1. CdSb-type zinc monoantimonide: r²SCAN-L computed band gap E_g 0.31 eV; vs experiment: band gap 0.56 eV
2. zirconium dioxide (ZrO2) (No. 137): PBE+D3 E_form -3.46 eV/atom; vs experiment: ZrO2 (monoclinic, P21/c): formation enthalpy -1100.6 kJ/mol, or -3.8023 eV/atom (298 K)